First-principles data

formula  symmetry  system  theory  IPA optical dielectric constant
elpasolite Cs2KAlF6  Fm-3m  gap: HSE06, wavelength: 193, thickness: 500  r2SCAN with independent particles and HSE06's gap  2.19
trigonal yttrium silver cadmium phosphide YAgCdP₂  P3m1  gap: HSE06, wavelength: 589, thickness: 500  r2SCAN with independent particles and HSE06's gap  12.75